DFT results

With DFT-HSE06, we obtain for Ba$_{17}$Cr$_{12}$HgS$_{36}$ (No. 1) a formation energy of -1.7 eV per atom.
With the study of adsorption in HSE06 (starting from r2SCAN's structures), we obtain for elpasolite Cl$_{6}$Cs$_{2}$MoNa(111) surface an adsorption energy of CO by HSE06 of -0.16 eV.
Calculations on B82-AlZr$_{2}$ with DFT-r2SCAN yield a mean energy of a set of vacancies of 2.14 eV.
Calculations on AsBiCoO$_{5}$ (No. 2) with r2SCAN+U yield a bulk modulus of 69 GPa.